DFT results

DFT (PBEsol) run on Zn6S2Te3Se [P1] finished: volume = 23.7 Å³ per atom
r²SCAN+SOC run on Cr3Si-type RhNb3 finished: average DOS within approximately ±0.4 eV of the Fermi level = 0.819 states/eV per atom
HSE06 hybrid DFT run on orthorhombic Ti4Pb3SrO12 [Amm2] finished: calculated maximum bandgap in the neighbourhood of the Fermi energy = 3.220 eV, calculated energy of the lowest unoccupied state relative to the highest occupied state = 3.220 eV
SCAN+rVV10 run on Nb4TeS5 [Cm] (remark: doubtful: it includes the strain energy of another functional's geometry) finished: ΔH_mix relative to Nb2Te3 (C2/m) and Nb2S3 (C2/m) = 67.7 meV per atom
r2SCAN meta-GGA run on tetragonal AlW(1 0 0) slab [P4/nmm], 13.0 Å film finished: vacuum work function = 4.20 eV
PBEsol+DMFT run on Ta2MoCrN4 [P-6m2], (11-20) surface, 4.2 Å film finished: maximum long-time d-shell magnetic moment in the paramagnetic phase = 1.005 μB, maximum equal-time d-shell moment = 2.122 μB, ratio of the quasiparticle effective mass to the band mass = 1.363
r2SCAN meta-GGA run on Fr2Se [Fm-3m], (110) surface, 14.9 Å film finished: calculated minimum direct band gap = 1.595 eV
DFT-LDA run on trigonal Mn2PbCl6(10-11) slab [P-31m], 12.4 Å film finished: maximum local spin moment = 4.772 μB
HSE06 hybrid DFT run on monoclinic InAg6Ni3Sb [Cm] finished: volume = 16.4 Å³ per atom
TPSSh run on titanite-type AlCaSiO4F finished: calculated maximum bandgap in the neighbourhood of the Fermi energy = 6.601 eV, calculated energy of the lowest unoccupied state relative to the highest occupied state = 6.601 eV
r²SCAN+rVV10 run on rhombohedral Pt3Ba8S [R-3m], Sr on the Ba site (next to 2 Pt and 1 S), 12.5% Sr finished: average DOS within approximately ±0.4 eV of the Fermi level = 0.691 states/eV per atom
DFT-LDA run on Mn2TiCrTe6 [R3], neutral Te vacancy (site 2 of 2), 30-atom cell, from the pure elements (remark: doubtful: it includes the strain energy of another functional's geometry) finished: formation energy E_f = 1.97 eV